HSE06 hybrid DFT gives a Ge atom (bonded to 1 O at 1.80 Å and 3 Ge at 2.42 to 2.44 Å; 1.7 Å into the Ge from the interface) in a stack of GeO₂/Ge(001) (remark: one small model of the interface) a germanium partial atomic charge (IAO scheme, ground state) of 0.39 e.